compound  space group  functional  result
NaTlF4  No. 152  r2SCAN  first-neighbor distance r(Tl–F) 2.12 Å; first-neighbor distance r(Na–F) 2.38 Å
TlCe(CO3)2  No. 15  r2SCAN+U  computed electronic band gap 2.0 eV
FePtPaO6  No. 163  r2SCAN+U  effective mass of electrons in the (001) plane 2.5 mₑ; electron effective mass along [001] 12 mₑ
SnV2O6  No. 162  r2SCAN  N(EF) with SOC 0.05 per eV per atom